Computed values

Task: estimate the r²SCAN result for Al4Pt2GaGe (P-6m2, hexagonal).
Answer: mass density 8.086 g/cm^3, mean nearest-neighbor separation 2.513 Å, unit-cell edge length a 4.497 Å, cell parameter along the c axis 7.510 Å and average nearest-neighbor distance at the 11-coordinate Al site 2.815 Å

Task: estimate the HSE06 result for SrCaSn2O6 (Imm2, orthorhombic).
Answer: mass density 5.938 g/cm^3, mean nearest-neighbor separation 2.123 Å, unit-cell edge length a 5.689 Å, b 7.977 Å, cell parameter along the c axis 5.682 Å and average nearest-neighbor distance at the 5-coordinate Ca site 2.429 Å

Q: What does r²SCAN give for Ta2Mo2GeSi (P4mm, tetragonal)?
A: The mass density is 11.40 g/cm^3, the mean nearest-neighbor separation is 2.613 Å, the unit-cell edge length a is 3.693 Å, the cell parameter along the c axis is 6.993 Å and the average nearest-neighbor distance at the 8-coordinate Mo site is 2.640 Å.

Task: estimate the r²SCAN result for Ti2V3Mn (R-3m, rhombohedral).
Answer: mass density 5.938 g/cm^3, mean nearest-neighbor separation 2.517 Å, unit-cell edge length a 5.099 Å, cell parameter along the c axis 11.31 Å and average nearest-neighbor distance at the 6-coordinate Mn site 2.391 Å

Q: What does HSE06 give for Sc3AlN4 (Pm-3m) (-0.75% uniaxial strain along [001])?
A: The mass density is 4.234 g/cm^3, the mean nearest-neighbor separation is 2.189 Å, the minimum first-shell coordination distance d_min of Al is 2.189 Å, the longest Al bond length in the first coordination shell is 2.209 Å and the mean lateral strain ε_lat is 0.178 %.

Task: estimate the r²SCAN result for Ca4BiS2Br (I4/mmm, tetragonal).
Answer: mass density 3.898 g/cm^3, mean nearest-neighbor separation 3.004 Å, unit-cell edge length a 6.014 Å, cell parameter along the c axis 12.09 Å and mean interatomic distance between sulfur and its 6 nearest neighbouring atoms 3.012 Å

Q: What does PBEsol give for BaPdP (P6_3/mmc, hexagonal)?
A: The mass density is 6.472 g/cm^3, the mean nearest-neighbor separation is 2.721 Å, the unit-cell edge length a is 4.158 Å, the cell parameter along the c axis is 9.414 Å and the average nearest-neighbor distance at the 3-coordinate Pd site is 2.401 Å.

Task: estimate the PBEsol result for ordered Hf0.5Zr0.5Mn2 (F-43m, cubic) (+1% [110] uniaxial strain).
Answer: mass density 9.849 g/cm^3, mean nearest-neighbor separation 2.573 Å, minimum first-shell coordination distance d_min of Zr 2.849 Å, longest Zr bond length in the first coordination shell 3.002 Å and mean lateral strain ε_lat -0.367 %

Q: What does PBEsol give for MgMnNi2C (P4/mmm, tetragonal) (remark: not the ground state)?
A: The mass density is 6.354 g/cm^3, the mean nearest-neighbor separation is 2.047 Å, the unit-cell edge length a is 3.815 Å, the cell parameter along the c axis is 3.746 Å and the average nearest-neighbor distance at the 2-coordinate Mn site is 1.873 Å.

Task: estimate the r²SCAN result for TaRu3 (P63/mmc).
Answer: mass density 13.84 g/cm^3, mean nearest-neighbor separation 2.701 Å, unit-cell edge length a 5.554 Å, cell parameter along the c axis 4.351 Å and average nearest-neighbor distance at the 12-coordinate Ta site 2.740 Å

Q: What does r²SCAN give for Hf2RuN3 (Immm, orthorhombic)?
A: The mass density is 12.45 g/cm^3, the mean nearest-neighbor separation is 2.211 Å, the unit-cell edge length a is 3.196 Å, the b is 4.500 Å, the cell parameter along the c axis is 9.274 Å and the average nearest-neighbor distance at the 6-coordinate Ru site is 2.248 Å.

Q: What does r²SCAN give for Hf3Co2In3 (P-62m, hexagonal)?
A: The mass density is 11.30 g/cm^3, the mean nearest-neighbor separation is 2.746 Å, the unit-cell edge length a is 7.222 Å, the cell parameter along the c axis is 3.245 Å and the average nearest-neighbor distance at the 12-coordinate Hf site is 2.970 Å.

Q: What does r²SCAN give for SbScF6 (R-3, rhombohedral)?
A: The mass density is 3.445 g/cm^3, the mean nearest-neighbor separation is 2.044 Å, the unit-cell edge length a is 5.642 Å, the cell parameter along the c axis is 14.72 Å and the average nearest-neighbor distance at the 6-coordinate Sc site is 2.021 Å.

Q: What does HSE06 give for GaAlInBP4 (Pm)?
A: The mass density is 3.785 g/cm^3, the mean nearest-neighbor separation is 2.200 Å, the unit-cell edge length a is 5.357 Å, the b is 3.726 Å, the cell parameter along the c axis is 7.610 Å and the β (conventional cell) is 90.13 °.

Q: What does r²SCAN give for WNbC2 (Amm2, orthorhombic)?
A: The mass density is 11.38 g/cm^3, the mean nearest-neighbor separation is 2.200 Å, the unit-cell edge length a is 2.975 Å, the b is 5.715 Å, the cell parameter along the c axis is 10.33 Å and the average nearest-neighbor distance at the 6-coordinate Nb site is 2.260 Å.

Task: estimate the r²SCAN result for Ba4Hf3ZrO12 (P4/mmm, tetragonal).
Answer: mass density 7.752 g/cm^3, mean nearest-neighbor separation 2.263 Å, unit-cell edge length a 4.184 Å, cell parameter along the c axis 16.74 Å and average nearest-neighbor distance at the 4-coordinate Zr site 2.092 Å

Task: estimate the r²SCAN result for Mg2SiTe3Se (Cm).
Answer: mass density 3.902 g/cm^3, mean nearest-neighbor separation 2.475 Å, unit-cell edge length a 9.327 Å, b 9.142 Å, cell parameter along the c axis 7.026 Å and β (conventional cell) 130.1 °

Q: What does r²SCAN give for NiAu2Ga (Pmmm, orthorhombic)?
A: The mass density is 14.27 g/cm^3, the mean nearest-neighbor separation is 2.720 Å, the unit-cell edge length a is 3.066 Å, the b is 3.577 Å, the cell parameter along the c axis is 5.541 Å and the average nearest-neighbor distance at the 12-coordinate Ga site is 2.805 Å.

Q: What does r²SCAN give for Pt3Pd (Pm-3m)?
A: The mass density is 18.94 g/cm^3, the mean nearest-neighbor separation is 2.778 Å, the unit-cell edge length a is 3.929 Å and the average nearest-neighbor distance at the 12-coordinate Pd site is 2.778 Å.

Q: What does PBEsol give for SrCe3Hg4 (Im-3m, cubic)?
A: The mass density is 10.02 g/cm^3, the mean nearest-neighbor separation is 3.280 Å, the unit-cell edge length a is 7.574 Å, the mean interatomic distance between cerium and its 8 nearest neighbouring atoms is 3.280 Å and the mean interatomic distance between strontium and its 8 nearest neighbouring atoms is 3.280 Å.

Task: estimate the r²SCAN result for AuCu (R-3m, rhombohedral).
Answer: mass density 14.57 g/cm^3, mean nearest-neighbor separation 2.670 Å, unit-cell edge length a 2.857 Å and average nearest-neighbor distance at the 12-coordinate Au site 2.764 Å
Experiment gives AuCu (tetra-auricupride, P4/mmm) a density of 15.03 g/cm³.

Q: What does r²SCAN give for KAgAlGaS4 (I-4, tetragonal)?
A: The mass density is 3.264 g/cm^3, the mean nearest-neighbor separation is 2.409 Å, the unit-cell edge length a is 5.299 Å, the cell parameter along the c axis is 13.47 Å, the mean interatomic distance between gallium and its 4 nearest neighbouring atoms is 2.308 Å and the mean interatomic distance between aluminum and its 4 nearest neighbouring atoms is 2.279 Å.

Q: What does r²SCAN give for Cd6Ga2N (Fm-3m, cubic)?
A: The mass density is 7.710 g/cm^3, the mean nearest-neighbor separation is 2.521 Å, the unit-cell edge length a is 8.935 Å and the average distance from the Cd site to the atoms in its nearest-neighbour shell is 2.339 Å.

Q: What does HSE06 give for Na2CdSnS3Se (Cm)?
A: The mass density is 3.375 g/cm^3, the mean nearest-neighbor separation is 2.523 Å, the unit-cell edge length a is 8.245 Å, the b is 8.139 Å, the cell parameter along the c axis is 7.774 Å and the β (conventional cell) is 121.5 °.